First-principles data

According to HSE06 ΔSCF on r²SCAN geometries, a S–Nb defect pair (S$_{\mathrm{O}}$–Nb$_{\mathrm{Hf}}$) in monoclinic HfO$_{2}$ (P2$_{1}$/c) (charge +1, on the O site with 3 Hf at 2.04 to 2.14 Å, atom: Nb with 6 O at 1.93 to 2.25 Å and 1 S at 2.32 Å, part of the defect) (remark: such values missed their lab check, which had only other elements) has a Nb 3d core-level shift with respect to Nb_Hf in the +1 charge state of -0.59 eV.
At the PBEsol ΔSCF on r²SCAN geometries level, a Nb–C defect pair (Nb$_{\mathrm{Zr}}$–C$_{\mathrm{O}}$) in baddeleyite (ZrO$_{2}$) (charge -1, on the O site with 4 Zr at 2.15 to 2.27 Å, atom: Nb with 1 C at 1.93 Å and 6 O at 2.03 to 2.28 Å, part of the defect) (remark: such values missed their lab check, which had only other elements) shows a Nb 3d core-level shift with respect to Nb_Zr in the +1 charge state of -2.02 eV.